DFT results

Crystal & Space group & Functional & Result \\
\hline
Mg1 Ni1 Si1 & No. 139 & HSE06 hybrid DFT & calculated energy band gap 0.0 eV \\
C1 Ge1 Ta1 V1 & No. 186 & r2SCAN meta-GGA & 4p-projected electron count per Ge site in the occupied bands 2.8; band center ε_4p − E$_{F}$ of occupied Ge states -3.68 eV; 2p-projected electron count per C site in the occupied bands 3.3; band center ε_2p − E$_{F}$ of occupied C states -4.92 eV \\
Ag1 Ga5 Mg4 & No. 123 & r2SCAN meta-GGA & spectral width of the indefinite-permittivity range 0.00 eV; average interband ε₂ between 800 and 2500 nm 44 \\
Al3 Y1 & No. 194 & r2SCAN meta-GGA & reflectance at 450 nm 61 %; reflectance at 550 nm 61 %; reflectance at 633 nm 60 %; reflectance at 650 nm 60 % \\